Simulation summary

When the loss of one F atom from adsorbed SiF$_2$N(CH$_3$)$_2$ to the Ni/Si-terminated NiSi(111) surface, leaving SiFN(CH$_3$)$_2$* and F* is calculated with r2SCAN+rVV10//rev-vdW-DF2 (remark: the same calculation in rev-vdW-DF2 missed its lab check; no saddle, as the path falls straight to the products), the top of the proposed energy profile, referenced to the adsorbed reactant is 0.88 eV. We ran CCSD(T)//ωB97X-D3(BJ) on the gas-phase dissociative ionization e⁻ + AlMe2(GeH3) → AlMe2⁺ + GeH3 + 2 e⁻ (remark: not checked against measurements) and found that its 0 K thermochemical limit for the reaction is 9.20 eV.